DFT results

PBE run on ordered Hf0.25Zr0.75Se2 in Pm finished: formation energy from the elements = -1.3 eV atom⁻¹
r2SCAN run on tungsten tantalum oxide WTaO4 in P-42_1m finished: formation energy from the elements = -2.4 eV atom⁻¹
LDA run on GeSi2O6 in C2 finished: formation energy from the elements = -2.7 eV atom⁻¹
PBEsol run on NbPbBaKO6 in F-43m finished: formation energy from the elements = -2.2 eV atom⁻¹
optB88-vdW run on Hf3ZrO8 in P-4m2 (remark: doubtful: it includes the strain energy of another functional's geometry) finished: formation energy from the elements = -3.8 eV atom⁻¹
LDA run on ordered Sn1.5Si0.5Pb in Cm (remark: doubtful: it includes the strain energy of another functional's geometry) finished: formation energy from the elements = 0.2 eV atom⁻¹
PBE+D3 run on indium gallium aluminum nitride In2GaAl3N6 in Cm (remark: doubtful: it includes the strain energy of another functional's geometry) finished: formation energy from the elements = -0.8 eV atom⁻¹
PBEsol run on strontium magnesium rhenium sulfide Sr2MgReS6 in Fm-3m, initial symmetry I4/mmm finished: formation energy from the elements = -1.0 eV atom⁻¹
SevenNet-0 (machine-learned potential) run on copper tin oxide CuSnO2, isolated sheet finished: formation energy from the elements = -0.9 eV atom⁻¹
r2SCAN run on ZnMgGeSb2 in P-6m2 finished: formation energy from the elements = 0.0 eV atom⁻¹
r2SCAN run on Hf2Si2SO7 in Cm finished: formation energy from the elements = -3.1 eV atom⁻¹
PBEsol run on Mo2Ru3Ag3 intermetallic in Amm2 finished: formation energy from the elements = 0.4 eV atom⁻¹